Calculated properties

1. CO₂(ads) on CoAl(110) with Al/Co termination: detailed balance with unit sticking on rev-vdW-DF2 (remark: this method missed its lab check on binding energies) lg(k_des/s⁻¹) at T = 200 °C 7.0, lg(k_des/s⁻¹) at T = 300 °C 8.7, lg(k_des/s⁻¹) at T = 400 °C 9.8
2. Al(CH3CH(CH2)CH3)2Cl adsorbed on Al-terminated γ-TiAl(110): detailed balance with unit sticking on rev-vdW-DF2 (remark: this method missed its lab check on binding energies; some starts fell apart, so it may be short-lived) lg(k_des/s⁻¹) at T = 200 °C 3.2, lg(k_des/s⁻¹) at T = 300 °C 5.9, lg(k_des/s⁻¹) at T = 400 °C 7.8